| formula | case | functional | remark | ΔBE(Hf 4f7/2) vs. gas-phase HfCl4 (reference Hf bonded to 4 Cl) [eV] |
|---|---|---|---|---|
| (101) surface of α-cristobalite SiO2 bearing 2.4 trimethylsiloxy and 2.4 OH groups per square nanometer | Hf atom (bonded to 4 Cl, and to O of the surface) of intact adsorbed HfCl4, coverage 0.61 per nm² | PBEsol ΔSCF on r²SCAN+rVV10 geometries | not checked against measurements; one of several forms of this termination; less sure for a transition metal in a compound | -1.61 |